{"formula": "MgIn6Sn2", "sg": "P-3m1", "case": "(11-20) surface, 7.8 Å film", "xc": "DFT (PBEsol)", "work function [eV]": 4.0}
{"formula": "BaFe2Ga5", "sg": "C2/m, monoclinic", "xc": "PBEsol+DMFT", "calculated band gap [eV]": 0.0}
{"formula": "Ca2O6SbSc", "sg": "Fm-3m, cubic", "xc": "revTPSS", "remark": "doubtful", "hole mass (harmonic mean over directions) [m_e]": 1.142}
{"formula": "SSc3SeTe", "sg": "C2/c, monoclinic", "xc": "DFT (PBEsol)", "calculated band gap [eV]": 0.0}
{"formula": "Se2TeZn3", "sg": "P63mc, hexagonal", "case": "(10-10) surface plane, thickness t = 7.1 Å", "xc": "DFT (LDA)", "remark": "doubtful: it includes the strain energy of another functional's geometry", "surface energy [J/m2]": 0.4}
{"formula": "Al2AsGaN2", "sg": "P1, triclinic", "case": "cadmium substituting for gallium (site 1 of 2), 1 out of 8", "xc": "optB86b-vdW", "density of states within about 0.4 eV of the Fermi level [states/eV per atom]": 0.064}
{"formula": "Al4AsGaP4", "sg": "Imm2, orthorhombic", "case": "(0 1 0) surface plane, thickness t = 9.7 Å", "xc": "hybrid DFT (HSE06)", "electron affinity [eV]": 4.3}
{"formula": "Br2O2Pb4S", "sg": "C2/m, monoclinic", "case": "(0 1 0) surface plane, thickness t = 6.1 Å", "xc": "hybrid DFT (HSE06)", "electron affinity [eV]": 3.2}
{"formula": "B2Sc2Ta", "sg": "C2/c, monoclinic", "xc": "vdW-DF-cx", "density of states within about 0.4 eV of the Fermi level [states/eV per atom]": 0.773}
{"formula": "KO4Rb2Tc", "sg": "I-4, tetragonal", "case": "(1 0 0) surface plane, thickness t = 9.5 Å", "xc": "DFT (PBEsol)", "electron affinity [eV]": 2.7}
{"formula": "Al2InSc5", "sg": "I4/mcm, tetragonal", "case": "titanium substituting for scandium (6-fold site), 1 out of 20", "xc": "rev-vdW-DF2", "density of states within about 0.4 eV of the Fermi level [states/eV per atom]": 1.101}
{"formula": "CuPtTaZn", "sg": "F-43m, cubic", "case": "(1 1 0) surface plane, thickness t = 17.4 Å", "xc": "hybrid DFT (HSE06)", "work function [eV]": 4.6}
{"formula": "IK2LaO6", "sg": "Fm-3m, cubic", "case": "nitrogen substituting for oxygen, N doping level: 4.17%", "xc": "DFT (r2SCAN)", "net spin moment of the cell [μB]": 1, "largest spin moment on one atom [μB]": 0.636}
{"formula": "ErFe2Si2", "sg": "I4/mmm, tetragonal", "case": "(1 0 0) surface plane, thickness t = 5.8 Å", "xc": "DFT (PBEsol)", "surface energy [J/m2]": 2.4}
{"formula": "Cu2GeTe4Zn", "sg": "I-4, tetragonal", "case": "scandium substituting for copper (site 2 of 2), 1 out of 8", "xc": "vdW-DF2", "remark": "doubtful: it includes the strain energy of another functional's geometry", "substitution energy [eV]": -1.9}
{"formula": "Al2Au3Zr", "sg": "P63/mmc, hexagonal", "case": "indium substituting for gold (11-fold site), 1 out of 18", "xc": "DFT (PBEsol)", "substitution energy [eV]": 1.3}
{"formula": "Ir2AuZn3", "sg": "P4/mmm", "case": "Mg substituting for Zn (next to 4 Au, 4 Ir and 6 Zn), 1 in 12", "xc": "DFT (PBEsol)", "substitution energy [eV]": -0.5}
{"formula": "Ge2NY4", "sg": "I4/mmm, tetragonal", "case": "silicon substituting for germanium, 1 out of 10", "xc": "DFT (LDA)", "density of states within about 0.4 eV of the Fermi level [states/eV per atom]": 0.599}
{"formula": "As2Ga7P4Sb", "sg": "R3m, rhombohedral", "case": "silicon substituting for gallium (site 3 of 7), 1 out of 21", "xc": "PET-OMAD-S (machine-learned potential)", "substitution energy [eV]": 0.8}
{"formula": "AuBiF12Sb", "sg": "P1, triclinic", "xc": "r2SCAN+D3(BJ)", "density of states within about 0.4 eV of the Fermi level [states/eV per atom]": 0.170}
{"formula": "CdS3Zn2", "sg": "R3m, rhombohedral", "case": "neutral zinc vacancy (site 1 of 2), pure-element reservoirs, 24-atom supercell", "xc": "DFT (r2SCAN)", "defect formation energy [eV]": 4.5}
{"formula": "Cu2Sn7Sr3", "sg": "P2/m, monoclinic", "case": "neutral copper vacancy, 24-atom host supercell", "xc": "MGGAC", "density of states within about 0.4 eV of the Fermi level [states/eV per atom]": 0.384}
{"formula": "Ag18Ca9Cd2Ga16", "sg": "Cm, monoclinic", "case": "intermediate pair configuration", "xc": "WC", "density of states within about 0.4 eV of the Fermi level [states/eV per atom]": 0.484}
{"formula": "As2CuDy", "sg": "P4/nmm, tetragonal", "xc": "BEEF-vdW", "calculated band gap [eV]": 0.0}